Simulation summary

| Compound | Symmetry | Theory | Remark | Energy of mixing from Cs2PdH4 and Rb2PdH4 in the P42/mnm structure [meV/atom] |
|---|---|---|---|---|
| CsRbPdH4 | P-4n2, No. 118 | DFT-HSE06 | doubtful: it includes the strain energy of another functional's geometry | 5.902 |
| Cs3RbPd2H8 | P-4, No. 81 | DFT-HSE06 | doubtful: it includes the strain energy of another functional's geometry | 2.294 |